crystal  symmetry  functional  remark  m_e* [m0]
GaAl₃BAs₅  Imm2, No. 44  EV93  -  0.22
InGaAl₄P₆  P1, No. 1  WC  doubtful  0.33
KLi₂AcBi₂  P-3m1, No. 164  r²SCAN+SOC  -  0.60
GaAl₄PAs₄  Imm2, No. 44  LDA  doubtful  0.32